Calculated properties

| crystal | symmetry | system | method | remark | result |
|---|---|---|---|---|---|
| diamond (carbon) | - | (O_C + B_C) complex, charge -2, spin 1/2, about C1 symmetry, nucleus: C with 3 C at 1.47 to 1.49 Å, with the most spin | DD-PBE0 on HSE06 geometries | - | isotropic ¹³C hyperfine coupling a 171 MHz; axial ¹³C hyperfine coupling b (A∥ = a + 2b) 64.3 MHz; net spin on the atom (in its Voronoi cell) 0.537 electrons |
| 4H-carborundum | - | (V_C + Sc_Si) complex, 4H polytype, charge 0, spin 1/2, on the hexagonal site of C and the quasi-cubic site of Si, about Cs symmetry, nucleus: C with 4 Si at 1.87 to 1.90 Å, 4.9 Å from the atom with the most spin, mean of 2 alike | DD-PBE0 on HSE06 geometries | - | isotropic ¹³C hyperfine coupling a 18.6 MHz; axial ¹³C hyperfine coupling b (A∥ = a + 2b) 2.85 MHz; net spin on the atom (in its Voronoi cell) 0.032 electrons |
| α-aluminum(III) oxide | - | (Y_Al + C_O) complex, charge +3, spin 1/2, about C1 symmetry, nucleus: C with 2 O at 1.40 to 1.41 Å, 2 Al at 2.19 to 2.27 Å and 1 Y at 2.31 Å, part of the defect and with the most spin | hybrid DFT (HSE06) | - | isotropic ¹³C hyperfine coupling a 117 MHz; axial ¹³C hyperfine coupling b (A∥ = a + 2b) 71.2 MHz; net spin on the atom (in its Voronoi cell) 0.616 electrons; net s spin on the atom (in its PAW sphere) 0.028 electrons; net p spin on the atom (in its PAW sphere) 0.359 electrons |
| cubic boron nitride | - | (Mg_B + C_B) complex, charge +1, spin 1/2, about Cs symmetry, nucleus: C with 4 N at 1.44 to 1.52 Å, part of the defect, 4.3 Å from the atom with the most spin | hybrid DFT (HSE06) | - | isotropic ¹³C hyperfine coupling a -0.36 MHz; axial ¹³C hyperfine coupling b (A∥ = a + 2b) 0.30 MHz; net spin on the atom (in its Voronoi cell) 0.001 electrons; net p spin on the atom (in its PAW sphere) 0.001 electrons |
| beta-Ga2O3 | C2/m | C on O's site next to Zn on Ga's site, charge 0, spin 1/2, on the Ga site with 4 O at a mean 1.84 Å and the O site with 3 Ga at a mean 1.87 Å, about C1 symmetry, nucleus: C with 1 O at 1.46 Å, 2 Ga at 1.99 to 2.00 Å and 1 Zn at 2.15 Å, part of the defect and with the most spin | r2SCAN on HSE06 geometries | in a test radical the isotropic part was over 25% off the all-electron value | isotropic ¹³C hyperfine coupling a 145 MHz; axial ¹³C hyperfine coupling b (A∥ = a + 2b) 66.7 MHz |
| hafnium zirconate | No. 7 | (Ti_Hf + C_O) complex, polar orthorhombic phase, Hf and Zr in alternate (001) planes, charge -1, spin 1/2, on the O site with 2 Hf and 1 Zr at a mean 2.11 Å, about C1 symmetry, nucleus: C with 1 Ti at 1.90 Å, 1 Hf at 2.25 Å and 1 Zr at 2.27 Å, part of the defect and with the most spin | PBEsol on HSE06 geometries | this charge is never the stable one | isotropic ¹³C hyperfine coupling a 31.0 MHz; axial ¹³C hyperfine coupling b (A∥ = a + 2b) 46.9 MHz; net spin on the atom (in its Voronoi cell) 0.599 electrons |